| crystal | method | remark | result |
|---|---|---|---|
| amorphous Hf0.8Y0.2O1.38N0.35 on 4H-SiC | r²SCAN with hybrid band edges | a learned potential made the glass; this method failed a lab check: barrier for electrons | ΔE_c (Hf0.8Y0.2O1.38N0.35 relative to 4H-SiC) 0.44 eV |
| amorphous Ga0.8Y0.2O1.5 deposited on 4H-SiC | r²SCAN with hybrid band edges | a learned potential made the glass; this method failed a lab check: barrier for electrons | ΔE_c (Ga0.8Y0.2O1.5 relative to 4H-SiC) -0.615 eV |
| ZrB2 on 3C-SiC(110) | r²SCAN with HSE06 band edges | this method failed its lab check | barrier height Φ_Bn 0.82 eV; barrier height Φ_Bp 1.40 eV |
| YPd3 contact on β-Ga2O3(100) | r²SCAN with HSE06 band edges | this method failed its lab check | barrier height Φ_Bn 0.17 eV; barrier height Φ_Bp 4.02 eV |